Calculated properties

r2SCAN+rVV10 gives monolayer GeH stacked on monolayer MgPSe3 an areal binding energy of 8.05 meV/Å², an interlayer separation of 2.779 Å and an interface dipole energy of 0.037 eV.